Crystal  Theory  Remark  Segregation energy from its most stable site in bulk Cu (negative if bound) [eV]
As in fcc Cu: grain-boundary diffusion, Σ9 (221)[1-10] symmetric tilt  PBEsol  the same calculation in r2SCAN missed its lab check  -0.41